Calculated properties

Tl2ReCl5F [I4mm, tetragonal] by r2SCAN+rVV10 → calculated band gap 1.7 eV